- Co5CuGa4 (P4/mmm): PBEsol+DMFT largest lasting moment of a d shell in the paramagnet 0.415 μB, largest instantaneous moment of a d shell 1.452 μB, mass enhancement of the quasiparticles 1.678
- ScCu2Si2 (I4/mmm), neutral Sc vacancy, 25-atom cell: DFT-PBEsol density of states within about 0.4 eV of the Fermi level 0.287 states/eV per atom
- Fe6CSi2 (P-62m, hexagonal), In_Si center, 1 in every 6 substituted: DFT (r2SCAN) density of states within about 0.4 eV of the Fermi level 0.449 states/eV per atom, spin polarisation near the Fermi level -54.82 %, net spin moment of the cell 39.49 μB, largest spin moment on one atom 2.525 μB
- Ir3Si (I4/mcm, tetragonal), Bi_Si center, 1 in every 8 substituted: r2SCAN+rVV10 substitution energy 4.18 eV